Zr3S4Te2 (space group P-3m1)
functional: rVV10
density: 4.700 g/cm³
mean distance to the nearest neighbour: 2.665 Å
lattice constant a: 3.797 Å
lattice constant c: 18.59 Å
mean distance from the Zr site to its first shell of neighbours: 2.589 Å